1. Pb2NiNpO8 (Cmmm): r2SCAN+U electron effective mass 1.60 electron masses
2. Rb2Li2P2Se6 (C2/m): r2SCAN+rVV10 electron effective mass 0.54 electron masses
3. Fr4AtBr3 (Cmmm): r2SCAN+rVV10 electron effective mass 0.32 electron masses
4. Ca2LaSbO6 (Pc): DFT-r2SCAN electron effective mass 0.65 electron masses
5. RbAgO2 (Cmcm): DFT-r2SCAN electron effective mass 1.50 electron masses
6. Cu2Fe3Nb(PO4)6 (P1): r2SCAN+U electron effective mass 40.00 electron masses
7. Ba2SrWO6 (Fm-3m): DFT-r2SCAN electron effective mass 0.82 electron masses
8. LaSmCr2O8 (I-4m2): r2SCAN+U electron effective mass 4.10 electron masses
9. RbLa2CuSe3S (Cmcm): r2SCAN+rVV10 electron effective mass 0.67 electron masses
10. Rb4HBr2Cl (P2/m): r2SCAN+rVV10 electron effective mass 1.30 electron masses
11. manganese fluorosilicate (MnSiF6) (R-3): r2SCAN+U electron effective mass 0.60 electron masses
12. Li2ZnRhF8 (Cmmm): DFT-r2SCAN electron effective mass 34.00 electron masses
13. C13H17BrCl2N2OPtS (P-1): r2SCAN+rVV10 electron effective mass 9.00 electron masses
14. LaAgSe2 (R-3m): r2SCAN+rVV10 electron effective mass 1.10 electron masses
15. BaSrCl4 (R-3m): r2SCAN+rVV10 electron effective mass 0.95 electron masses
16. RbNaLiBr3 (C2/m): r2SCAN+rVV10 electron effective mass 0.40 electron masses